DFT results

monoclinic HfO2 (P21/c) was studied in HSE06@PBE, where its calculated band-gap energy equals 5.9 eV. Measurements on it find a band gap of 6.0 eV (monoclinic, approximate). Cd$_{5}$STe$_{4}$ (R3m) (-1.6% uniaxial strain along [11-20]) was studied in DFT (PBEsol), where its energy relative to the unstrained structure equals 1.173 meV per atom and its uniaxial tensile stress (negative in compression) equals -0.666 GPa. SnGeSi$_{2}$O$_{8}$ (Immm) (+2% uniaxial strain along [100]) was studied in DFT (PBE), where its calculated band-gap energy equals 2.2 eV. PZT 50/50 (P4mm) was studied in HSE06 hybrid DFT, where its calculated band-gap energy equals 3.7 eV. V$_{6}$AuSi (Pm$\bar{3}$) was studied in DFT-LDA, where its magnetic moment equals 0.0 μB/atom. SnSi$_{7}$ (Cm) (on the lattice of Si7Ge) was studied in r2SCAN meta-GGA, where its average nearest-neighbor distance ⟨d$_{NN}$⟩ equals 2.334 Å and its average of the 4 shortest interatomic distances from the Sn site equals 2.481 Å. CoNi4Si10 (R-3m) (-0.75% uniaxial strain along [0001]) was studied in DFT (PBE), where its average lateral strain equals 0.232 %. Within PET-OMat-S (machine-learned potential), HfMoN$_{2}$ (P$\bar{6}$m2) (remark: without LO-TO splitting) is found to have a highest optical phonon frequency at Γ of 561 1/cm.